Calculated properties

Sr5Ga6O14 in P21/c, no. 14 (evaluated at temperature T = 300 K) was studied in r2SCAN meta-GGA, where its cubic forces at classical thermal displacements percent of harmonic equals 17, its four phonon percent of heat carrying phonons scattering equals 13 and its tunnelling percent of conductivity equals 39.

Within r2SCAN meta-GGA, Sr3B2S6 in C2/c (at 300 K) is found to have a cubic forces at classical thermal displacements percent of harmonic of 17, a four phonon percent of heat carrying phonons scattering of 8 and a tunnelling percent of conductivity of 15.

Within r2SCAN meta-GGA, HfFeRhAl in F-43m, no. 216 (evaluated at temperature T = 300 K) is found to have a cubic forces at classical thermal displacements percent of harmonic of 10, a four phonon percent of heat carrying phonons scattering of 2 and a tunnelling percent of conductivity of 0.00.

rhombohedral BaTiO3 (evaluated at temperature T = 600 K) was studied in r2SCAN meta-GGA, where its cubic forces at classical thermal displacements percent of harmonic equals 19, its four phonon percent of heat carrying phonons scattering equals 12 and its tunnelling percent of conductivity equals 16.

Within r2SCAN meta-GGA, LiInRh4O8 in F-43m, no. 216 (evaluated at temperature T = 600 K) is found to have a cubic forces at classical thermal displacements percent of harmonic of 21, a four phonon percent of heat carrying phonons scattering of 9 and a tunnelling percent of conductivity of 3.

MnGaMoO6 in P42nm, no. 102 (evaluated at temperature T = 300 K) was studied in r2SCAN+U, where its cubic forces at classical thermal displacements percent of harmonic equals 13, its four phonon percent of heat carrying phonons scattering equals 3 and its tunnelling percent of conductivity equals 3.

Within r2SCAN meta-GGA, cristobalite-type BPO4 in I-4 (at 600 K) is found to have a cubic forces at classical thermal displacements percent of harmonic of 16, a four phonon percent of heat carrying phonons scattering of 14 and a tunnelling percent of conductivity of 2.

Nb3SBr7 in P3m1, no. 156 (evaluated at temperature T = 300 K) was studied in r2SCAN+rVV10, where its cubic forces at classical thermal displacements percent of harmonic equals 15, its four phonon percent of heat carrying phonons scattering equals 4 and its tunnelling percent of conductivity equals 2.

Within r2SCAN+rVV10, ordered CdTe0.5Se0.5 in I-42d, no. 122 (evaluated at temperature T = 300 K) is found to have a cubic forces at classical thermal displacements percent of harmonic of 24, a four phonon percent of heat carrying phonons scattering of 28 and a tunnelling percent of conductivity of 3.

Cs2RbMn2F7 in I4/mmm (at 300 K) was studied in r2SCAN+U, where its cubic forces at classical thermal displacements percent of harmonic equals 26, its four phonon percent of heat carrying phonons scattering equals 12 and its tunnelling percent of conductivity equals 18.

ordered GeSe0.75S0.25 in P-1, no. 2 (evaluated at temperature T = 300 K) was studied in r2SCAN+rVV10, where its cubic forces at classical thermal displacements percent of harmonic equals 19, its four phonon percent of heat carrying phonons scattering equals 9 and its tunnelling percent of conductivity equals 3.

Ho2HgO4 in C2/m (at 600 K) was studied in r2SCAN meta-GGA, where its cubic forces at classical thermal displacements percent of harmonic equals 22, its four phonon percent of heat carrying phonons scattering equals 14 and its tunnelling percent of conductivity equals 17.

Within r2SCAN+rVV10, Ca8Bi3Sb3 in C2, no. 5 (evaluated at temperature T = 600 K) is found to have a cubic forces at classical thermal displacements percent of harmonic of 30, a four phonon percent of heat carrying phonons scattering of 10 and a tunnelling percent of conductivity of 29.

BaGeTeO6 in P-31c (at 300 K) was studied in r2SCAN meta-GGA, where its cubic forces at classical thermal displacements percent of harmonic equals 12, its four phonon percent of heat carrying phonons scattering equals 5 and its tunnelling percent of conductivity equals 3.

Within r2SCAN+U+rVV10, InCrCl6 in C2, no. 5 (evaluated at temperature T = 600 K) is found to have a cubic forces at classical thermal displacements percent of harmonic of 26, a four phonon percent of heat carrying phonons scattering of 19 and a tunnelling percent of conductivity of 9.

HfTiSi2O8 in I-4m2 (at 300 K) was studied in r2SCAN meta-GGA, where its cubic forces at classical thermal displacements percent of harmonic equals 12, its four phonon percent of heat carrying phonons scattering equals 4 and its tunnelling percent of conductivity equals 4.

Li2BaBe4O6 in P4/ncc, no. 130 (evaluated at temperature T = 600 K) was studied in r2SCAN meta-GGA, where its cubic forces at classical thermal displacements percent of harmonic equals 19, its four phonon percent of heat carrying phonons scattering equals 13 and its tunnelling percent of conductivity equals 47.

Within r2SCAN meta-GGA, CuAl2-type Ta2Ni in I4/mcm, no. 140 (evaluated at temperature T = 300 K) is found to have a cubic forces at classical thermal displacements percent of harmonic of 11, a four phonon percent of heat carrying phonons scattering of 5 and a tunnelling percent of conductivity of 0.00.

Within r2SCAN meta-GGA, Ca2PtAlO6 in P21/c (at 600 K) is found to have a cubic forces at classical thermal displacements percent of harmonic of 22, a four phonon percent of heat carrying phonons scattering of 10 and a tunnelling percent of conductivity of 15.

Within r2SCAN meta-GGA, Sr4LaO(BO3)3 in Cm, no. 8 (evaluated at temperature T = 300 K) is found to have a cubic forces at classical thermal displacements percent of harmonic of 15, a four phonon percent of heat carrying phonons scattering of 31 and a tunnelling percent of conductivity of 29.

ScGaS3 in Pnma (at 600 K) was studied in r2SCAN meta-GGA, where its cubic forces at classical thermal displacements percent of harmonic equals 26, its four phonon percent of heat carrying phonons scattering equals 12 and its tunnelling percent of conductivity equals 5.

VSiO(PO4)2 in P4/ncc, no. 130 (evaluated at temperature T = 600 K) was studied in r2SCAN+U, where its cubic forces at classical thermal displacements percent of harmonic equals 18, its four phonon percent of heat carrying phonons scattering equals 22 and its tunnelling percent of conductivity equals 31.

Within r2SCAN meta-GGA, CoRu3 in P-6m2, no. 187 (evaluated at temperature T = 300 K) is found to have a cubic forces at classical thermal displacements percent of harmonic of 14, a four phonon percent of heat carrying phonons scattering of 13 and a tunnelling percent of conductivity of 1.

Within r2SCAN meta-GGA, Y3Ge5 in Fdd2, no. 43 (evaluated at temperature T = 600 K) is found to have a cubic forces at classical thermal displacements percent of harmonic of 28, a four phonon percent of heat carrying phonons scattering of 18 and a tunnelling percent of conductivity of 44.

Within r2SCAN meta-GGA, ordered Ba1.5Sr0.5CaWO6 in P1, no. 1 (evaluated at temperature T = 300 K) is found to have a cubic forces at classical thermal displacements percent of harmonic of 15, a four phonon percent of heat carrying phonons scattering of 21 and a tunnelling percent of conductivity of 43.

Within r2SCAN+rVV10, ordered W0.5Mo0.5Se2 in P-3m1, no. 164 (evaluated at temperature T = 300 K) is found to have a cubic forces at classical thermal displacements percent of harmonic of 12, a four phonon percent of heat carrying phonons scattering of 2 and a tunnelling percent of conductivity of 0.00.

CdCr2S4 thiospinel (evaluated at temperature T = 600 K) was studied in r2SCAN meta-GGA, where its cubic forces at classical thermal displacements percent of harmonic equals 23, its four phonon percent of heat carrying phonons scattering equals 10 and its tunnelling percent of conductivity equals 6.

Ge2S3 in Pnma, no. 62 (evaluated at temperature T = 300 K) was studied in r2SCAN+rVV10, where its cubic forces at classical thermal displacements percent of harmonic equals 15, its four phonon percent of heat carrying phonons scattering equals 6 and its tunnelling percent of conductivity equals 5.

Within r2SCAN meta-GGA, Ba2CuSi2O7 in P-421m (at 300 K) is found to have a cubic forces at classical thermal displacements percent of harmonic of 15, a four phonon percent of heat carrying phonons scattering of 10 and a tunnelling percent of conductivity of 20.

Cu2Al6O5(BO3)4 in Cm, no. 8 (evaluated at temperature T = 300 K) was studied in r2SCAN meta-GGA, where its cubic forces at classical thermal displacements percent of harmonic equals 12, its four phonon percent of heat carrying phonons scattering equals 12 and its tunnelling percent of conductivity equals 22.

LaScS3 in Pnma, no. 62 (evaluated at temperature T = 300 K) was studied in r2SCAN meta-GGA, where its cubic forces at classical thermal displacements percent of harmonic equals 16, its four phonon percent of heat carrying phonons scattering equals 7 and its tunnelling percent of conductivity equals 14.

Within r2SCAN+U, MgFeTi4O10 in Amm2, no. 38 (evaluated at temperature T = 600 K) is found to have a cubic forces at classical thermal displacements percent of harmonic of 20, a four phonon percent of heat carrying phonons scattering of 13 and a tunnelling percent of conductivity of 26.